First-principles data

crystal & case & theory & remark & static-lattice sublimation energy [kJ/mol] & estimated sublimation enthalpy ΔH_sub at 298 K (static ΔE_sub − 2RT) [kJ/mol] \\
\hline
sublimation 1/2 Fe2(iPr-amd)4(s) → FeC16H34N4(g) & molecular crystal, space group C2/c, 2 formula units per primitive cell & rev-vdW-DF2 & this method missed its lab check on differences between like compounds; this functional's sublimation energies depend on the pseudopotentials & 136.7 & 131.7 \\